First-principles data

formula; case; theory; remark; smallest-magnitude principal value of the ¹⁷⁷Hf hyperfine tensor [MHz]; intermediate-magnitude principal value of the ¹⁷⁷Hf hyperfine tensor [MHz]; ¹⁷⁷Hf principal hyperfine coupling constant (largest in magnitude) [MHz]
baddeleyite-type HfO2; Ag(Hf) defect, charge -2, spin 1/2, about C1 symmetry, nucleus: Hf with 7 O at 1.99 to 2.27 Å, 3.7 Å from the atom with the most spin; HSE06; "hardly checked against measurements for such a metal; the isotropic part lacks core polarization"; 10.9; 11.5; 14.7